{"compound": "tetragonal CuMg₅", "space_group": "No. 123", "method": "SevenNet-0 (machine-learned potential)", "ΔH_f [eV per atom]": -0.02}
{"compound": "monoclinic C₅H₅Br₃GaN", "space_group": "No. 14", "method": "r²SCAN+D3(BJ)", "ΔH_f [eV per atom]": -0.40}
{"compound": "orthorhombic LaPd₄Ga", "space_group": "No. 65", "method": "r²SCAN-L", "ΔH_f [eV per atom]": -0.80}
{"compound": "WP4", "space_group": "C2/c", "method": "DFT-r2SCAN", "ΔH_f [eV per atom]": -0.30}
{"compound": "tetragonal AuSn", "space_group": "No. 123", "method": "WC", "ΔH_f [eV per atom]": -0.07, "experiment": "AuSn (hexagonal, P63/mmc): formation enthalpy -30.5 kJ/mol, or -0.158 eV/atom (298 K)"}
{"compound": "trigonal CsRbMgFeH₆", "space_group": "No. 156", "method": "DFT (LDA)", "remark": "doubtful: it includes the strain energy of another functional's geometry", "ΔH_f [eV per atom]": -0.31}
{"compound": "IrPdGe2Si2", "space_group": "R-3m", "method": "RPA@r²SCAN", "ΔH_f [eV per atom]": -0.16}
{"compound": "monoclinic NaBe₄As₂P", "space_group": "No. 12", "method": "DFT-PBEsol", "remark": "doubtful: it relaxed to a cell whose proportions differ from the given one's by over 8%", "ΔH_f [eV per atom]": -0.24}